DFT results

Mg3Ni2Rh (P-3m1) / r²SCAN / interband contribution to ε_2 at 0.5 eV 48 / interband contribution to ε_2 at 0.75 eV 53 / interband contribution to ε_2 at 1 eV 41 / interband contribution to ε_2 at 1.25 eV 31 / interband contribution to ε_2 at 1.5 eV 24 / interband contribution to ε_2 at 2 eV 12
cubic Zr3Cu2Zn (Fd-3m, no. 227) / r²SCAN / interband contribution to ε_2 at 3 eV 12 / interband contribution to ε_2 at 5 eV 6.8
CaZr4Zn5 (P4/mmm) / r²SCAN / interband contribution to ε_2 at 0.5 eV 53 / interband contribution to ε_2 at 0.75 eV 38 / interband contribution to ε_2 at 1 eV 32 / interband contribution to ε_2 at 1.25 eV 23 / interband contribution to ε_2 at 1.5 eV 24 / interband contribution to ε_2 at 2 eV 23
monoclinic Mg2Ag3Ga4 (C2/m, no. 12) / r²SCAN / interband contribution to ε_2 at 0.5 eV 142 / interband contribution to ε_2 at 0.75 eV 83 / interband contribution to ε_2 at 1 eV 58 / interband contribution to ε_2 at 1.25 eV 41 / interband contribution to ε_2 at 1.5 eV 33 / interband contribution to ε_2 at 2 eV 19